Calculated properties

optB88-vdW//rev-vdW-DF2 gives scission of Al(CH₃)₂ClF* into Al(CH₃)₂Cl* and F* on γ-TiAl(110) terminated by Al (remark: the same calculation in rev-vdW-DF2 missed its lab check) a reaction barrier measured from the adsorbed reactant of 1.19 eV.